We ran DFT (LDA) on CuSb4AlTe8 [C2/m, No. 12] (remark: doubtful: it includes the strain energy of another functional's geometry) and found that its formation energy is -0.11 eV/atom. We ran DFT-PBEsol on SnHfSi2O8 [P-1, No. 2] and found that its hole mass (harmonic mean over directions) is 1.739 m_e. We ran r²SCAN+rVV10 on a neutral N interstitial in BN [P-6m2] (36-atom cell) and found that its net spin moment of the cell is 1 μB and its largest spin moment on one atom is 0.144 μB. We ran DFT-PBE on the Ru-Cu-Al compound Ru2Cu3Al5 [P4/mmm, No. 123] (remark: doubtful) and found that its density of states within about 0.4 eV of the Fermi level is 0.342 states/eV per atom. We ran DFT-PBE on HfGeSi2O8 [C2, No. 5] and found that its lattice constant a is 7.603 Å, its lattice constant b is 7.578 Å, its lattice constant c is 7.537 Å, its density is 3.329 g/cm³, its mean distance to the nearest neighbour is 1.669 Å and its mean distance from Hf to its 4 nearest neighbours is 1.944 Å. When rhombohedral trinickel carbide (10-10) (film 6.5 angstroms in thickness) is calculated with DFT (LDA) (remark: doubtful: it includes the strain energy of another functional's geometry), the surface energy is 2.98 J/m2. We ran PET-OMat-S (machine-learned potential) on GeSn2N4 [R3m, No. 160] and found that its shear modulus (Hill average) is 107.1 GPa, its Young's modulus (Hill average) is 264.9 GPa, its elastic constant C11 is 328.2 GPa, its elastic constant C12 is 96.89 GPa, its elastic constant C13 is 68.59 GPa and its elastic constant C33 is 383.1 GPa. When a neutral Se interstitial in tetradymite-type Sb2SeTe2 [R-3m] (under +2% of biaxial strain in the (0001) plane, 35-atom cell, from the pure elements) is calculated with PBE+D3(BJ) (remark: doubtful), the formation energy is 1.37 eV.